Calculated properties

We ran hybrid DFT (HSE06) on the (10-11) surface of Pd2CuIn4 in R-3m (10.9 Å film) (remark: doubtful: it includes the strain energy of another functional's geometry) and found that its surface energy is 0.69 J/m².
We ran DFT (PBEsol) on a PbMgF6(11-20) slab in R-3 (slab thickness = 8.0 Å) and found that its surface energy is 0.65 J/m².